DFT results

r2SCAN predicts that a (100) slab of KHBr₂ in I4/mcm (3.6-Å-thick slab) has an ionization energy of 7.09 eV.

PBEsol gives Ga_Zn (next to 6 La and 3 Mg) in MgLaZn intermetallic in P31m (1 out of 9) a DOS within ~0.4 eV of E_F of 0.825 states/eV per atom.

r2SCAN gives V_Nb⁰ (site 3 of 3) in ZrNb₃C₃ (zirconium niobium carbide) in R3m (cell size N_atoms = 28) a DOS within ~0.4 eV of E_F of 0.492 states/eV per atom.

B3PW91 predicts that Sn_Ge (site 1 of 3) in ordered Si₀.₅Ge₀.₅ in P-6m2 (1 out of 24) has a calculated largest gap near E_F of 1.291 eV and a calculated gap between the highest occupied and lowest unoccupied levels of 1.291 eV. Experimentally, Si0.5Ge0.5 (alloy, amorphous) has an optical gap of 1.45 eV (film, hydrogenated a-Si,Ge:H, about 50 at.% Ge, glow discharge, Tauc plot).

HSE06 gives W substituting for Y in beta-Y2Si2O7 in C2/m (1 in 6) a calculated largest gap near E_F of 3.364 eV, a calculated gap between the highest occupied and lowest unoccupied levels of 2.987 eV and a total spin moment per cell of 3 Bohr magnetons.

r2SCAN predicts that Co_Ru (16-fold site) in Cr₉Ru₄ intermetallic in R-3m (1 out of 16) has an a of 4.629 angstrom, a unit-cell parameter c of 25.36 angstrom, an average nearest-neighbor distance at the 16-coordinate dopant site of 2.732 angstrom and a volumetric strain based on volume per atom of -0.426 %.

HSE06 gives a (110) film of ScRu2Bi (about 9 Å thick, with Fe for the outermost Ru) a magnetic moment of 0.82 μB/atom.

PBEsol gives S_O in BiCaO₂I in Cmcm (1 out of 12) a ΔE_sub of 3.15 eV.

PBEsol gives the (010) surface of La3Al4Ge2 in C2/m (4.3 Å film) a workfunction of 3.13 eV.

r2SCAN gives Zr₄PtAg intermetallic in P4/mmm a DOS within ~0.2 eV of E_F of 0.509 states/eV per atom.

HSE06 gives BaAu4In6 in P-6m2 (remark: doubtful) a DOS within ~0.4 eV of E_F of 0.348 states/eV per atom.

PBEsol predicts that V_Ga⁰ (site 2 of 2) in In₅Ga₂As₇ (indium gallium arsenide) in R3m (cell size N_atoms = 42) (remark: doubtful: it relaxed to a cell whose proportions differ from the given one's by over 8%) has a total spin moment per cell of 1.232 Bohr magnetons and a maximum local spin moment of 0.153 Bohr magnetons.